First-principles data

amorphous InGaZnO4, Zn atom (bonded to 5 O at 2.00 to 2.29 Å), defect-free, quenched sample 6 by r2SCAN with semicore states (remark: such values missed their lab check; a learned potential made the glass) => ⁶⁷Zn quadrupole coupling constant (C_Q) 10.6 MHz